{"compound": "monoclinic Ba₂AgIrS₄", "space_group": "C2/m", "system": "1/1 SL", "method": "r2SCAN meta-GGA", "cell volume per atom [Å^3/atom]": 25.9}
{"compound": "tetragonal CoNi₃Ge₂", "space_group": "P4mm", "method": "r2SCAN meta-GGA", "density of states within about 0.4 eV of the Fermi energy [states/eV per atom]": 0.746}
{"compound": "Sc2Se3", "system": "sheet, two layers, turned 180°, Se over a deeper Se", "method": "r²SCAN+D3(BJ)", "theoretical band gap [eV]": 1.77}
{"compound": "cubic Cu₃AsSe₄", "space_group": "P-43m", "method": "MACE-MPA-0 (machine-learned potential)", "Poisson's ratio (Hill)": 0.390, "polycrystalline P-wave velocity [km s⁻¹]": 3.588, "S-wave velocity of the polycrystalline material [km s⁻¹]": 1.526, "θ_D from the mean sound velocity [K]": 182.4, "measured": "Cu3AsSe4 (I-42m): longitudinal speed of sound = 3.5 km/s (298 K, ultrasound), transverse speed of sound = 2.1 km/s (298 K, ultrasound); Cu3AsSe4 (sphalerite, F-43m): Debye temperature = 169 K"}
{"compound": "Mn₂Ga₂Se₅", "system": "ultrathin sheet, bilayer, 180° twist, Se above subsurface Se", "method": "rVV10", "magnetic moment per atom [μ_B/atom]": 1.05}
{"compound": "tetragonal FePd₂Ag", "space_group": "P4/mmm", "method": "MACE-MPA-0 (machine-learned potential)", "cell volume per atom [Å^3/atom]": 15.3}
{"compound": "monoclinic RhZn₂Ga", "space_group": "P2₁/m", "method": "PET-OMAD-S (machine-learned potential)", "heat of formation [eV per atom]": -0.39}
{"compound": "trigonal SnTeSe", "space_group": "P3m1", "system": "1/1 SL", "method": "HSE06+D3(BJ)", "theoretical band gap [eV]": 0.00}
{"compound": "tetragonal FeCo₂Pt₂Pd₃", "space_group": "P4/nmm", "system": "2/2 SL", "method": "PBEsol+SOC", "magnetic moment per atom [μ_B/atom]": 0.97}
{"compound": "monoclinic Na₂RhSbSe₄", "space_group": "P2₁/m", "system": "2/2 SL", "method": "PET-OMat-S (machine-learned potential)", "polycrystalline shear modulus in the Voigt-Reuss-Hill approximation [GPa]": 19.16, "E_VRH [GPa]": 49.26, "Poisson's ratio (Hill)": 0.285, "polycrystalline P-wave velocity [km s⁻¹]": 3.543, "S-wave velocity of the polycrystalline material [km s⁻¹]": 1.943, "θ_D from the mean sound velocity [K]": 223.6}
{"compound": "rhombohedral Ti₂Ru₃Sb₂", "space_group": "R3m", "method": "PBEsol+DMFT", "largest local d moment surviving at long times in the paramagnet [Bohr magnetons]": 0.025, "largest unscreened (instantaneous) d-shell local moment [Bohr magnetons]": 1.563}
{"compound": "trigonal YLuH₂ClI₃", "space_group": "P3m1", "system": "2/2 SL", "method": "rVV10", "cell volume per atom [Å^3/atom]": 24.5}
{"compound": "orthorhombic Nb₄Mn₃Fe", "space_group": "Pmmm", "method": "DFT (PBEsol)", "cell volume per atom [Å^3/atom]": 13.8}
{"compound": "trigonal Nb₄Co₆SiGe", "space_group": "P-3m1", "system": "1/1 SL", "method": "MACE-MPA-0 (machine-learned potential)", "cell volume per atom [Å^3/atom]": 13.0}
{"compound": "LaGaSe2", "space_group": "Pmn21", "method": "MS-PBEl", "onset of the high-absorption region (α ≥ 10/μm) [eV]": 2.074, "reflectance at 589 nm [%]": 42.21, "refractive index n (λ = 589 nm)": 4.641, "extinction coefficient k at 589 nm": 0.550, "refractive index n (λ = 193 nm)": 1.395, "extinction coefficient k at 193 nm": 2.347}
{"compound": "wurtzite MgSe", "space_group": "P63mc", "method": "DFT (PBEsol)", "hole conductivity effective mass (directional harmonic mean) [mₑ]": 0.522}
{"compound": "chalcopyrite copper gallium sulfide", "method": "DFT (PBEsol)", "onset of the high-absorption region (α ≥ 10/μm) [eV]": 2.116, "reflectance at 589 nm [%]": 31.96, "refractive index n (λ = 589 nm)": 3.540, "extinction coefficient k at 589 nm": 0.447, "refractive index n (λ = 193 nm)": 2.500, "extinction coefficient k at 193 nm": 2.183, "measured": "refractive index = 2.67 (chalcopyrite)"}
{"compound": "orthorhombic Sr₂SiGeO₆", "space_group": "Pmma", "system": "2/2 SL", "method": "r2SCAN meta-GGA", "hole conductivity effective mass (directional harmonic mean) [mₑ]": 1.125, "median optical transition energy [eV]": 11.31}
{"compound": "tetragonal AgAu", "space_group": "P4/nmm", "system": "4/4 SL", "method": "SG4", "density of states within about 0.4 eV of the Fermi energy [states/eV per atom]": 0.273}
{"compound": "PbSeS", "space_group": "P21212", "system": "2 + 2 superlattice", "method": "GW (G₀W₀@HSE06)", "onset of the high-absorption region (α ≥ 10/μm) [eV]": 1.590, "reflectance at 589 nm [%]": 29.36, "refractive index n (λ = 589 nm)": 3.104, "extinction coefficient k at 589 nm": 0.856, "refractive index n (λ = 193 nm)": 1.637, "extinction coefficient k at 193 nm": 1.942}
{"compound": "monoclinic ZrNbMo₂SiGe", "space_group": "P2₁", "system": "2/2 SL", "method": "HISS", "cell volume per atom [Å^3/atom]": 16.1}
{"compound": "cubic NbRuCoAl", "space_group": "F-43m", "method": "RPA@PBEsol", "remark": "doubtful: it includes the strain energy of another functional's geometry", "heat of formation [eV per atom]": -0.45}
{"compound": "monoclinic Hf₂Zr₂CN₂", "space_group": "P2", "system": "2/2 SL", "method": "LAK", "remark": "doubtful: it includes the strain energy of another functional's geometry", "heat of formation [eV per atom]": -1.34}
{"compound": "trigonal KNaCu₂TeSe", "space_group": "P3m1", "system": "1/1 SL", "method": "DFT (PBEsol)", "heat of formation [eV per atom]": -0.55}
{"compound": "tetragonal Zr₄CoPt", "space_group": "I422", "method": "r2SCAN meta-GGA", "a-axis lattice constant [angstrom]": 6.519, "c-axis length [angstrom]": 5.458, "ρ_calc [g/cc]": 8.863, "mean nearest-neighbour distance [angstrom]": 2.770, "mean Pt–neighbor distance (10 nearest neighbors) [angstrom]": 2.779}
{"compound": "monoclinic BaSrC₄", "space_group": "C2/m", "system": "2/2 SL", "method": "r2SCAN meta-GGA", "heat of formation [eV per atom]": -0.19}
{"compound": "tetragonal Mo₂CoNi", "space_group": "I4/mmm", "method": "LDA (VWN)", "magnetic moment per atom [μ_B/atom]": 0.00}
{"compound": "trigonal VMo₂", "space_group": "P-3m1", "method": "SevenNet-0 (machine-learned potential)", "cell volume per atom [Å^3/atom]": 15.1}
{"compound": "monoclinic HfSnS₄", "space_group": "C2/m", "method": "rev-vdW-DF2", "density of states within about 0.4 eV of the Fermi energy [states/eV per atom]": 0.154}
{"compound": "tetragonal NbVC₂", "space_group": "P4/mmm", "system": "1/1 SL", "method": "DFT (PBEsol)", "cell volume per atom [Å^3/atom]": 10.0}
{"compound": "tetragonal Al₂S₂Te", "space_group": "I4₁md", "method": "HSE06 hybrid DFT", "heat of formation [eV per atom]": -1.00}
{"compound": "TiNbC", "space_group": "P-3m1", "system": "2 + 2 superlattice", "method": "DFT (PBEsol)", "heat of formation [eV per atom]": -0.61}